Task: estimate the HSE06 hybrid DFT result for cobalt at the zirconium position (Co_Zr) in monoclinic ZrO2 (P2_1/c, #14) (charge -1, spin 2, about C1 symmetry, nucleus: O with 1 Co at 2.11 Å and 3 Zr at 2.15 to 2.27 Å, 2.11 Å from the atom with the most spin).
Answer: ¹⁷O hyperfine coupling (Axx + Ayy + Azz)/3 -10.9 MHz, A_dip(¹⁷O) (A∥ = A_iso + 2A_dip) -3.85 MHz, nuclear quadrupole coupling constant of ¹⁷O -1.56 MHz, quadrupole asymmetry parameter 0.29, N↑ − N↓ in the atom's Voronoi cell 0.101 electrons and integrated s spin density inside the atomic PAW sphere 0.006 electrons

Q: What does HSE06 hybrid DFT give for vanadium at the hafnium position in m-HfO2 (charge -1, spin 1, about C1 symmetry, nucleus: O with 3 Hf at 2.12 to 2.21 Å and 1 V at 2.18 Å, 2.18 Å from the atom with the most spin)?
A: The ¹⁷O hyperfine coupling (Axx + Ayy + Azz)/3 is 2.15 MHz, the A_dip(¹⁷O) (A∥ = A_iso + 2A_dip) is 0.96 MHz, the nuclear quadrupole coupling constant of ¹⁷O is -0.99 MHz, the quadrupole asymmetry parameter is 0.50, the N↑ − N↓ in the atom's Voronoi cell is 0.014 electrons and the integrated s spin density inside the atomic PAW sphere is -0.001 electrons.